With DFT (PBE), we obtain for NbWCrSi6 (niobium tungsten chromium silicide) (I4mm, no. 107) an average volume per atom of 13.5 Å³/atom.